vdW-DF-C09 predicts that cubic Sr2ClF3 [Pn-3m] (remark: doubtful: the cell and its end members may not have kept one structure) has a ΔE_mix vs. Fm-3m SrF2 and Fm-3m SrCl2 of 201.3 meV per atom.